Task: estimate the r2SCAN+U result for orthorhombic SrZnNi2F8 (space group Cmmm).
Answer: mean atomic spin moment of nickel including its induced spin density 2 μB

Task: estimate the r2SCAN+U result for NaHoNiWO6 (space group P21).
Answer: mean atomic spin moment of nickel including its induced spin density 2 μB

Q: What does r2SCAN give for tetragonal CoGaCrO4 (space group P4122)?
A: The mean atomic spin moment of cobalt including its induced spin density is 2.94 μB and the mean atomic spin moment of chromium including its induced spin density is 2.94 μB.

Q: What does r2SCAN+U give for KFe(CO3)(PO4) (space group P21)?
A: The mean atomic spin moment of iron including its induced spin density is 4 μB.

Q: What does r2SCAN give for monoclinic AgPdSn2F11 (space group C2/m)?
A: The mean atomic spin moment of palladium including its induced spin density is 2 μB.

Task: estimate the r2SCAN result for Li2TlHgF8 (space group I-4m2).
Answer: mean atomic spin moment of mercury including its induced spin density 1 μB

Task: estimate the r2SCAN+U result for double perovskite Sm2NiMnO6.
Answer: mean atomic spin moment of nickel including its induced spin density 2 μB and mean atomic spin moment of manganese including its induced spin density 3 μB

Q: What does r2SCAN+U give for tetragonal Cs2VF4 (space group I4/mmm)?
A: The mean atomic spin moment of vanadium including its induced spin density is 3 μB.

Task: estimate the r2SCAN+U+rVV10 result for trigonal CsLiFe2I8 (space group P-3).
Answer: mean atomic spin moment of iron including its induced spin density 5 μB

Task: estimate the r2SCAN+U result for monoclinic InMoO4 (space group P21/c).
Answer: mean atomic spin moment of molybdenum including its induced spin density 1 μB

Q: What does r2SCAN+rVV10 give for monoclinic C10H10Br4MnN2 (space group C2/c)?
A: The mean atomic spin moment of manganese including its induced spin density is 5 μB.

Task: estimate the r2SCAN+U+rVV10 result for orthorhombic CrOF (space group Cmcm).
Answer: mean atomic spin moment of chromium including its induced spin density 3 μB

Task: estimate the r2SCAN+rVV10 result for triclinic TlGdI4 (space group P-1).
Answer: mean atomic spin moment of gadolinium including its induced spin density 7 μB

Task: estimate the r2SCAN result for TaVMn2Fe2Ge2 (space group P-4m2).
Answer: mean atomic spin moment of vanadium including its induced spin density 1.79 μB, mean atomic spin moment of manganese including its induced spin density 2.88 μB and mean atomic spin moment of iron including its induced spin density 2.19 μB

Q: What does r2SCAN+U give for orthorhombic TbNi(SO4)(OH)3 (space group Pnma)?
A: The mean atomic spin moment of nickel including its induced spin density is 2 μB.

Q: What does r2SCAN+U+rVV10 give for tetragonal Rb2MnCl5 (space group I4mm)?
A: The mean atomic spin moment of manganese including its induced spin density is 4 μB.